Simulation summary

| Compound | Symmetry | Case | Functional | Remark | Result |
|---|---|---|---|---|---|
| interstitial H near the interface of amorphous Al2O3 on SnO(001) | - | 5.3 Å into the SnO from interface 2, bonded to 1 O at charge +1, bonded to 2 Sn at charge -1 | HSE06+D3(BJ) | one site in one model | integrated spin density in charge state +1 0.00 Bohr magnetons; closest-neighbor bond length of the H atom, to O, charge state +1 0.984 Å; Q(H) from IAO analysis, charge state +1 0.32 e |
| amorphous-phase Ga2O3 | - | Ga atom (bonded to 4 O; to 5 O without the defect; 2.49 Å from the defect) at an O vacancy (charge +2; the missing O was bonded to 3 Ga; nearest metals Ga at 1.6 Å, Ga at 2.5 Å, Ga at 2.7 Å, Ga at 3.2 Å and Ga at 3.3 Å) | r2SCAN | not checked against measurements; a learned potential made the glass; without the cell's charged background, about 0.2 eV higher per unit of positive charge; with the core hole its sign may differ | Ga 1s binding energy shift in the initial-state approximation, relative to the Ga mean in the pristine film 0.41 eV; Ga 1s binding energy shift in the initial-state approximation, relative to the same atom without the defect 0.60 eV |
| bare Al(111) | - | band of the antisymmetric C-H stretch of CH3 bonded to N (4 modes per cell) at the reacting site before the step SiMe3* → SiMe2* + Me* (earlier: SiMe3(NMe2) dissociates at its bond to NMe2), 1.1 nm² cell | r2SCAN+rVV10 | such values missed their lab check in r2SCAN+rVV10 | intensity-weighted ⟨ν̃_harm⟩ 3055 cm⁻¹; Morse estimate of the anharmonic vibrational wave number 2920 cm⁻¹; harmonic freq. (deuterated, H → D) 2263 cm⁻¹ |
| 4H-SiC | P6_3mc, hexagonal | (Be_Si–Sc_Si) defect complex, 4H polytype, charge state 0, S = 1/2, both on quasi-cubic Si sites, approximately C1 symmetry | PBEsol on HSE06 geometries | - | sum of Be atomic spin populations 0.10 electrons; sum of C atomic spin populations 0.70 electrons; sum of Sc atomic spin populations 0.03 electrons; sum of Si atomic spin populations 0.17 electrons |
| product complex of the gas-phase protolysis Ru(CH3)Cp(CO)2 + CH3OH → Ru(CH3O)(CH3)(CO)2 + CpH | - | calculated as a singlet | r2SCAN-D4//ωB97X-D3(BJ) | not checked against measurements | 298 K enthalpy referenced to the isolated reactants 77.8 kJ/mol |
| rhombohedral Sb2Te3 | R-3m | B on Te's site, on the 6c site with 3 Sb neighbours at a mean 3.00 Å | DD-RSH-CAM | - | r_min(B–Sb), charge state q = -1 2.30 Å; B off-site displacement, q = -1 2.11 Å |
| regular O atom (as a self-trapping site) near the interface of amorphous HfO2 on amorphous SiO2 | - | 0.6 Å into the amorphous HfO2 from interface 2, at a site bonded to 1 Hf + 1 Si, Fermi level at the VBM of amorphous HfO2 | HSE06 | one site in one model; not checked against measurements | E_f(+1) vs. as-built neutral site -0.21 eV; E_f(0) vs. as-built neutral site 0.00 eV |
| the aqueous cleavage of the Si-O bond of Si(OH)3-OC2H5 (a cluster model of deposited SiO2) by HF with H3O⁺ | - | 3 further explicit waters, etchant at 1 mol/L, its parts already together, associative path | ωB97M-V/SMD//B3LYP-D4 | this method missed its lab check | gas-phase electronic component of the free-energy barrier at 25 °C -70.3 kJ/mol; continuum solvation contribution to the Gibbs energy of activation at 25 °C 56.5 kJ/mol; zero-point component ΔE_ZPE of the Gibbs activation energy at 25 °C 13.9 kJ/mol; thermal enthalpy correction to ΔG‡ (excluding ZPE) at 25 °C -3.1 kJ/mol; entropy term (-TΔS) of the free energy barrier at 25 °C 62.7 kJ/mol |